Computed values

At the r²SCAN level, NbTi2P (Pnma) shows an absorption of a small sphere in water (400 to 700 nm) of 12 μm²/μm³ and an absorption of a small sphere in water (700 to 1350 nm) of 4.2 μm²/μm³.
According to r2SCAN+U+rVV10, Mn2GeI6 (P-31m) has a net magnetic moment of 0.00 μB per atom.
According to r2SCAN+rVV10, C28H30O2S2 (P-1) has an electron density of states mass of 2.4 m_e, an effective density of conduction states at 300 K of 9.2e+19 per cm³, a distance to the next conduction band of 1.20 eV, a hole mass of 2.4 m_e, a hole density of states mass of 2.8 m_e and an effective density of valence states at 300 K of 1.1e+20 per cm³.
At the r2SCAN+rVV10 shifted to the HSE06 gap level, UBa4S6 (R-3c) shows an onset of direct absorption at 1 per μm of 2.81 eV, a calculated onset above band gap of 0.13 eV, an onset of direct absorption at 10 per μm of 4.38 eV, a direct absorption at 589 nm of 0.00 per μm and an efficiency of an ideal solar cell 0.5 μm thick by direct absorption of 5.3 %.
At the r²SCAN level, Ag2MgBa2 (P4/mbm) shows a unscreened plasma energy of free electrons of 3.13 eV, a least unscreened plasma energy over polarisations of 2.96 eV, a lowest plasmon of 7.64 eV, a plasmonic quality −ε1/ε2 at 633 nm of 1.1, a sunlight absorbed by an opaque piece of 38 % and a daylight through a 10 nm film of 50 %.
According to r²SCAN, Ga7NiLa2 (P-4m2) has a wavelength (dip in reflectance) of 410 nm and a reflectance (dip in reflectance) of 54 %.
At the r²SCAN level, PuLi3S4 (P2/c) shows a calculated band gap of 0.38 eV.
At the r²SCAN level, Co5PaP2 (Immm) shows a nearest neighbours (Co–P) of 2.11 Å and a nearest neighbours (Pa–P) of 2.90 Å.
According to r²SCAN, Th6Mn23-type Fe23Zr6 has a states at the Fermi level of 0.58 per eV per atom.
At the HSE06 level, Cr2UVO8 (Cmmm) shows a calculated least direct gap of 2.11 eV.
According to r2SCAN+U, NpCaLi2Br8 (P-1) has a volume of 32.4 Å³ per atom.
At the r²SCAN level, MgZn2-type Os2Er shows a colour CIELAB (L*) of 83, a colour CIELAB (a*) of 1, a colour CIELAB (b*) of 5 and a colour CIELAB (C*) of 5.
At the r²SCAN level, MgVPd14 (P4/mmm) shows a states at the Fermi level per eV per atom of its element (V 3d) of 2.00 and a states at the Fermi level per eV per atom of its element (Pd 4d) of 1.00.
At the r²SCAN level, Cu3Ca5 (I4/mcm) shows a mean Bader charge (Ca) of 1.21 e and a mean Bader charge (Cu) of -2.00 e.
At the r²SCAN level, Ti8C2N3 (C2/m) shows a states at the Fermi level of 0.51 per eV per atom.
According to r²SCAN, Pa3N4Se (P4/mmm) has an interband ε2 (3 eV) of 10 and an interband ε2 (5 eV) of 8.8.
At the r2SCAN+rVV10 level, TlRb4Br6 (P4/mnc) shows a mean Bader basin volume (Rb) of 27.8 Å³, a mean Bader basin volume (Tl) of 25.6 Å³ and a mean Bader basin volume (Br) of 40.3 Å³.
According to r²SCAN, Hf2AuB2 (Cmmm) has a volume of 13.7 Å³ per atom.
According to r2SCAN+U, Cr10BaO15 (Cmce) has an electron mass (along b) of 6.5 m_e, an electron mass (along a) of 11 m_e and an electron mass (along c) of 12 m_e.
According to r²SCAN, In4RuY (Pmma) has a plasma frequency of 3.38 eV, a rms Fermi velocity of 5.68 ×10⁵ m/s, a resistivity times mean free path of 25.6 ×10⁻¹⁶ Ω m², a lowest plasma frequency of 3.02 eV, a highest plasma frequency of 3.69 eV and a resistivity times mean free path along best axis of 21.3 ×10⁻¹⁶ Ω m².
At the r²SCAN level, Fe5VHf2B2 (P4/mbm) shows a site moments (V) of -0.14 μB.
According to r²SCAN, InCrS2 (Cm) has an elastic constant (C46) of -1.3 GPa.
At the r2SCAN+U level, GaCu2NdSr2O7 (Ima2) shows an electrons per atom (filled shells, Nd 5d) of 1.3, a band centre from the valence band top (filled shells, Nd 5d) of -3.15 eV, an electrons per atom (filled shells, Cu 3d) of 9.2, a band centre from the valence band top (filled shells, Cu 3d) of -3.70 eV, an electrons per atom (filled shells, Ga 4s) of 0.5 and a band centre from the valence band top (filled shells, Ga 4s) of -5.55 eV.
At the r²SCAN level, Ni9Mn2Hf (P4/mmm) (remark: metallic, and in good metals electrons carry most of the heat) shows a bulk over shear modulus of 1.98, a longitudinal sound speed of 5.68 km/s, a transverse sound speed of 3.12 km/s, a mean sound speed of 3.48 km/s, a Debye temperature of 456 K and a minimum lattice thermal conductivity of 1.3 W/(m K).
According to r²SCAN, AlAg2Sr (R-3m) has a shear modulus of 23.9 GPa, a Young's modulus of 61.5 GPa, a Poisson ratio of 0.29, a density of 5.55 g/cm³, a hydrostatic bulk modulus of 46.3 GPa and a universal anisotropy index of 1.1.
At the HSE06 level, AlGaCu2Sr2O7 (Ima2) shows a calculated least direct gap of 3.60 eV.
At the r2SCAN shifted to the HSE06 gap level, PbCu(CO3)2 (P-1) shows a refractive index at 589 nm (at 42° from c) of 1.74, a refractive index at 589 nm (at 23° from b) of 1.97 and a refractive index at 589 nm (nearly perpendicular to the bc plane) of 2.03.
According to r²SCAN, TiP4O12 (C2/c) has a mean electron effective mass of 5.40 electron masses.
According to r²SCAN, 119Sn Mössbauer spectroscopy of SnCa3 (P63/m) has an isomer shift against CaSnO3 or SnO2 (Sn) of 1.76 mm/s, a quadrupole splitting (Sn) of 0.16 mm/s, a field gradient Vzz (Sn) of -1.95 ×10²¹ V/m² and a field gradient's asymmetry (Sn) of 0.00.
According to r²SCAN, Ga3RuNi4Y2 (P-4m2) has a formation energy of -0.50 eV per atom.
According to HSE06, Ba6Ti5S15F (C2221) has a calculated band gap of 0.97 eV.
According to r²SCAN, Au2Sr3Ge4 (C2/m) has a reflectance (450 nm) of 42 %, a reflectance (550 nm) of 44 %, a reflectance (633 nm) of 42 % and a reflectance (650 nm) of 42 %.